Task: estimate the r2SCAN result for Ca4(CN2)N2 (space group Pnma).
Answer: c_v at 298 K 0.763 J g⁻¹ K⁻¹

Task: estimate the r2SCAN result for La4Cu4O4Se3S (space group P4mm).
Answer: maximum phonon wavenumber 545 cm^-1, frequency of the uppermost LO branch as q → 0 545 cm^-1, average phonon frequency ⟨ω⟩ 190 cm^-1, Debye temperature Θ_D based on the mean phonon frequency ⟨ω⟩ 364 K, largest phonon band gap 25 cm^-1 and vibrational zero-point energy 35.3 meV atom⁻¹

Task: estimate the r2SCAN with spin–orbit coupling result for the yttrium tungsten boride YWB4 (space group Pbam) (remark: The undoped crystal's own electrons and holes change the coefficient by 10 μV/K or more up to 10¹⁸ per cm³ at 300 K, up to 10¹⁹ at 600 K and up to 10²⁰ at 900 K, and the second set's often at heavier doping and lower temperature too. Those values, of which some even have their sign reversed, hang on the gap, and on giving electrons and holes the same relaxation time. r2SCAN usually makes a gap too narrow. HSE06 gives these bands a gap of 0.44 eV).
Answer: intrinsic σ/τ along the a axis at room temperature 0.014 ×10¹⁸ per Ω m s, intrinsic σ/τ along the a axis at 600 K 0.67 ×10¹⁸ per Ω m s, intrinsic σ/τ along the a axis at 900 K 3.2 ×10¹⁸ per Ω m s, σ_bb/τ at zero doping and T = 300 K 0.0073 ×10¹⁸ per Ω m s, σ_bb/τ at zero doping and T = 600 K 0.37 ×10¹⁸ per Ω m s and σ_bb/τ at zero doping and T = 900 K 1.9 ×10¹⁸ per Ω m s

Task: estimate the r2SCAN with spin–orbit coupling result for p-type carriers in copper zinc aluminum telluride CuZn2AlTe4 (space group I-42m).
Answer: thermoelectric power at 600 K and a carrier density of 1e+18 cm⁻³ 564 μV/K, thermoelectric power at 600 K and a carrier density of 1e+19 cm⁻³ 368 μV/K, thermoelectric power at 600 K and a carrier density of 1e+20 cm⁻³ 186 μV/K and thermoelectric power at 600 K and a carrier density of 1e+21 cm⁻³ 70 μV/K

Q: What does r2SCAN give for La3Ga5SiO14 (space group P3)?
A: The position of the strongest Raman peak is 60 cm^-1, the percentage of the total Raman spectral area in the strongest line is 17, the absolute Raman efficiency of the dominant peak is 55 ×10⁻⁹ per cm per sr, the differential Raman cross section per unit volume summed over all lines is 330 ×10⁻⁹ per cm per sr and the isotropic average of the electronic dielectric tensor is 3.71.

Q: What does r2SCAN+U give for SrCo2(PO4)2 (space group P-1)?
A: The formation energy is -2.45 eV per atom.

Measurements on ZnGa2O4 (spinel, Fd-3m) find a bulk modulus of 233 GPa.
Task: estimate the r2SCAN result for the zinc gallium oxide ZnGa2O4 (space group Imma).
Answer: frequency-pressure slope of the highest phonon mode 5.3 cm-1/GPa, mode Grüneisen parameter γ of the highest optical phonon 1.50, minimum mode Grüneisen parameter for frequencies at or above 50 cm-1 0.25 and modulus of volume elasticity 206 GPa

Task: estimate the r2SCAN with spin–orbit coupling result for free carriers (electrons) in ordered Mg0.25Zn0.75O (space group Pmn21).
Answer: thermoelectric power at room temperature and a carrier density of 1e+18 cm⁻³ -322 μV/K, thermoelectric power at room temperature and a carrier density of 1e+19 cm⁻³ -143 μV/K and thermoelectric power at room temperature and a carrier density of 1e+20 cm⁻³ -39 μV/K

Task: estimate the r2SCAN result for BaRu3O9 (space group P21/m) (remark: has imaginary modes; may be too low, without LO-TO splitting).
Answer: maximum phonon wavenumber 727 cm^-1

Task: estimate the r2SCAN result for AuNb(PO4)2 (space group C2/m) (remark: has imaginary modes).
Answer: frequency of the most unstable phonon mode -54 cm^-1, maximum phonon wavenumber 1242 cm^-1 and frequency of the uppermost LO branch as q → 0 1241 cm^-1

Task: estimate the r2SCAN+rVV10 result for the calcium yttrium bismuth selenide CaYBiSe4 (space group P2/m) (for T = 300 K).
Answer: phonon frequency below which 50% of the heat is carried for a grain size of 100 nm 61 cm^-1 and phonon frequency below which 90% of the heat is carried for a grain size of 100 nm 155 cm^-1

Task: estimate the r2SCAN and r2SCAN+rVV10 result for C2H6KN4O4P (space group Fdd2).
Answer: static dielectric constant 5.2

Task: estimate the r2SCAN+rVV10 result for Sr3Bi2Te2S4 (space group R-3m) (for T = 300 K).
Answer: phonon frequency below which 50% of the heat is carried for a grain size of 100 nm 48 cm^-1 and phonon frequency below which 90% of the heat is carried for a grain size of 100 nm 121 cm^-1

Q: What does r2SCAN+U give for NiInTeO6 (space group P42nm)?
A: The average phonon frequency ⟨ω⟩ is 375 cm^-1, the Debye temperature Θ_D based on the mean phonon frequency ⟨ω⟩ is 720 K, the largest phonon band gap is 49 cm^-1, the vibrational zero-point energy is 69.8 meV atom⁻¹ and the c_v at 298 K is 0.423 J g⁻¹ K⁻¹.

Task: estimate the r2SCAN result for Cs3B6H12S4Br (space group P63mc).
Answer: u_rms of Cs along c at 298 K 0.164 Å, rms thermal displacement of Cs atoms normal to the c axis at 298 K 0.180 Å, u_rms of B along c at 298 K 0.152 Å, rms thermal displacement of B atoms normal to the c axis at 298 K 0.154 Å, u_rms of H along c at 298 K 0.214 Å and rms thermal displacement of H atoms normal to the c axis at 298 K 0.216 Å

Q: What does r2SCAN with spin–orbit coupling give for free carriers (electrons) in Zn2AlAsO6 (space group C2/c)?
A: The thermoelectric power at room temperature and a carrier density of 1e+18 cm⁻³ is -346 μV/K, the thermoelectric power at room temperature and a carrier density of 1e+19 cm⁻³ is -162 μV/K and the thermoelectric power at room temperature and a carrier density of 1e+20 cm⁻³ is -46 μV/K.